rock-salt LiCl (Fm-3m), +2% uniaxial strain along [111], other dimensions held; DFT (PBE); lowest optical phonon at the zone centre (negative if imaginary): 161.8 cm⁻¹